Calculated properties

formula	space group	functional	ΔH_mix relative to Li₆AsBi (P6̄m2) and Li₆AsP (P6̄m2) [meV/atom]
Li₁₂As₂BiP	Imm2	r2SCAN	5.231